{"compound": "the reaction CCCHCCHO* → CCCHCCO* + H* on Cu(111)", "method": "harmonic transition-state theory on rev-vdW-DF2", "remark": "this method missed its lab check on barriers", "log₁₀ of the forward rate constant k_f (s⁻¹) at 200 °C": 4.5, "log₁₀ of the forward rate constant k_f (s⁻¹) at 300 °C": 6.2, "log₁₀ of the forward rate constant k_f (s⁻¹) at 400 °C": 7.3, "log10 of the backward rate constant in site⁻¹ s⁻¹ at 300 °C and unit coverages": 9.1}
{"compound": "single O2 molecule in an interstitial position in low-density (5.53 g/cm³) amorphous InGaZnO4", "system": "site beside a cavity, triplet O2 when q = 0, no metal–O bond at either end, n-type limit with E_F at the CBM, vs. O2 gas", "method": "HSE06 (relaxed in HSE06)", "remark": "a learned potential made the glass; not checked against measurements, and a related check on crystals missed; without dispersion; one site in one model", "formation energy of the defect in the 0 charge state [eV]": 0.61, "formation energy of the defect in the -1 charge state [eV]": 0.08}